Simulation summary

Formula, Symmetry, System, Theory, Result
SeTi2 (100), C2/m, 13.7 Å film, r2SCAN, E_vac − E_F 4.14 eV
Ag2CaSe2 (11-20), P-3m1, 8.6 Å film, PBEsol, electron affinity (EA) 3.85 eV
Rh3Zn, I4/mmm, "neutral Zn on the Rh site (site 1 of 2), 32-atom cell, Zn-rich", PBEsol, E_f -0.15 eV
IrPtW2, P4/mmm, -, r2SCAN, a 2.736 Å; c 8.056 Å; density ρ 20.79 g cm⁻³; average nearest-neighbour interatomic distance 2.736 Å; minimum nearest-neighbour distance 2.736 Å
Au2GaTe3, Cc, -, HSE06, calculated E_gap 0.00 eV
YAg7Al5, C2, "Ga substituting for Al (next to 6 Ag and 4 Al), 1 in 10", HSE06, substitution energy E_sub 0.07 eV
HfNbO8Ti2, Pmm2, -, PBEsol+DMFT, largest local d moment surviving at long times in the paramagnet 0.135 Bohr magnetons; max. instantaneous d moment 1.389 Bohr magnetons
SrSc2Te4, P21/m, "Y substituting for Sr, 1 in 4", r2SCAN, "a 4.245 Å; b lattice parameter 14.60 Å; c 7.235 Å; doped-site bond distance d_avg, averaged over the 6 nearest neighbours 3.164 Å; change in cell volume per atom -1.940 %"